formula & space group & functional & result \\
\hline
hexagonal ZnGa6Al2 intermetallic & P-6m2 & r2SCAN & aluminum 3p occupation number per atom 1.9; centroid of the occupied Al 3p PDOS (E_F = 0) -4.72 eV \\
MoNi15Al4 & P4/mmm & r2SCAN & molybdenum 4d occupation number per atom 5.4; centroid of the occupied Mo 4d PDOS (E_F = 0) -3.91 eV; nickel 3d occupation number per atom 8.8; centroid of the occupied Ni 3d PDOS (E_F = 0) -2.15 eV; aluminum 3p occupation number per atom 2.4; centroid of the occupied Al 3p PDOS (E_F = 0) -4.36 eV \\
trigonal Ba3P6O6N8 & P-3 & r2SCAN & nitrogen 2p occupation number per atom 4.4; mean energy of the filled nitrogen 2p states measured from the valence band edge -3.67 eV \\
tetragonal MgMo4Ir5 intermetallic & P4/mmm & r2SCAN & molybdenum 4d occupation number per atom 5.2; centroid of the occupied Mo 4d PDOS (E_F = 0) -3.02 eV; iridium 5d occupation number per atom 7.9; centroid of the occupied Ir 5d PDOS (E_F = 0) -3.33 eV \\
cubic francium lithium lanthanum iodide (Fr2LiLaI6) & Fm-3m & r2SCAN+rVV10 & lanthanum 5d occupation number per atom 1.8; lanthanum 4f occupation number per atom 0.2; mean energy of the filled lanthanum 4f states measured from the valence band edge -0.75 eV; iodine 5p occupation number per atom 5.5; mean energy of the filled iodine 5p states measured from the valence band edge -1.18 eV \\
Mn2VSn & Fm-3m & r2SCAN & tin 5p occupation number per atom 3.5; centroid of the occupied Sn 5p PDOS (E_F = 0) -4.01 eV \\
triclinic Ta3V(PO4)6 & P1 & r2SCAN+U & tantalum 5d occupation number per atom 2.3; mean energy of the filled tantalum 5d states measured from the valence band edge -6.70 eV; vanadium 3d occupation number per atom 3.0; mean energy of the filled vanadium 3d states measured from the valence band edge -2.25 eV; phosphorus 3p occupation number per atom 1.0; mean energy of the filled phosphorus 3p states measured from the valence band edge -7.16 eV \\
orthorhombic LaNiRh intermetallic & Imma & r2SCAN & rhodium 4d occupation number per atom 8.3; centroid of the occupied Rh 4d PDOS (E_F = 0) -2.55 eV \\